| Formula | Space group | Functional | Result |
|---|---|---|---|
| GaAl14Si | Amm2 | r²SCAN | absorptive part of the interband relative permittivity at 0.5 eV 241; absorptive part of the interband relative permittivity at 0.75 eV 161; absorptive part of the interband relative permittivity at 1 eV 98; absorptive part of the interband relative permittivity at 1.25 eV 70; absorptive part of the interband relative permittivity at 1.5 eV 49; absorptive part of the interband relative permittivity at 2 eV 21 |
| LiGdCl4 | I41/a | r²SCAN | EFG tensor eigenvalue V$_{zz}$ for Li 0.089 ×10²¹ V/m²; asymmetry parameter of the electric field gradient at Li 0.00; Li quadrupolar coupling magnitude 0.087 MHz; highest Li NQR frequency 0.043 MHz; EFG tensor eigenvalue V$_{zz}$ for Gd -0.56 ×10²¹ V/m²; asymmetry parameter of the electric field gradient at Gd 0.00 |
| GaSeCl | Pmn21 | r2SCAN+rVV10 | EFG tensor eigenvalue V$_{zz}$ for Cl 19.1 ×10²¹ V/m²; asymmetry parameter of the electric field gradient at Cl 0.02; Cl quadrupolar coupling magnitude 37.7 MHz; highest Cl NQR frequency 18.9 MHz |
| Ga$_{5}$Ru$_{6}$Hf | Cmmm | r²SCAN | bulk resistivity times mean free path along the axis where the product is largest 12.7 ×10⁻¹⁶ Ω m² |